{"compound": "BaPbO3", "space_group": "Imma", "method": "DFT-r2SCAN", "formation enthalpy [eV/atom]": -1.92}
{"compound": "orthorhombic AlTh", "space_group": "Cmcm", "method": "DFT-r2SCAN", "formation enthalpy [eV/atom]": -0.37}
{"compound": "Ba2Mn(OH)6", "space_group": "P21/c", "method": "r²SCAN+U", "formation enthalpy [eV/atom]": -1.84}
{"compound": "SrGa3Ge", "space_group": "I4mm", "method": "r²SCAN+rVV10", "formation enthalpy [eV/atom]": -0.42}
{"compound": "orthorhombic GaZnCa", "space_group": "Imm2", "method": "DFT-r2SCAN", "formation enthalpy [eV/atom]": -0.49}
{"compound": "Mg2In2S5", "space_group": "P-3m1", "method": "rev-vdW-DF2", "formation enthalpy [eV/atom]": -1.01}
{"compound": "ZrNbC2", "space_group": "R-3m", "method": "DFT-r2SCAN", "formation enthalpy [eV/atom]": -0.84}
{"compound": "cubic NbTiCaSrO6", "space_group": "F-43m", "method": "DFT-r2SCAN", "formation enthalpy [eV/atom]": -3.24}
{"compound": "orthorhombic Cu5Ni3", "space_group": "Cmmm", "method": "DFT-r2SCAN", "formation enthalpy [eV/atom]": 0.05}
{"compound": "CaPdP2O7", "space_group": "Imma", "method": "DFT-r2SCAN", "formation enthalpy [eV/atom]": -2.35}
{"compound": "monoclinic Zr5O2", "space_group": "C2/m", "method": "DFT-r2SCAN", "formation enthalpy [eV/atom]": -1.69}
{"compound": "tetragonal Ga2SbP", "space_group": "I-42d", "method": "DFT-HSE06", "formation enthalpy [eV/atom]": -0.35}